DFT results

## ordered Sn0.5Ge0.5SSe [No. 156], neutral selenium-on-germanium antisite, 24-atom cell
HSE12s results
theoretical maximum gap around the Fermi energy: 0.895 eV
theoretical E_gap (HOMO-LUMO): 0.895 eV